Calculated properties

- cubic ZnCo<sub>4</sub>Sc (space group #216): PBEsol V/N 12.3 Å^3/atom
- Sr3Sc2Ag2O5Se2 (space group I4/mmm): r2SCAN+D3(BJ) V/N 16.8 Å^3/atom
- SbInO3 (space group R3c): LDA V/N 14.3 Å^3/atom
- Ti2PtCuAl2 (space group P-6m2): optB88-vdW V/N 15.1 Å^3/atom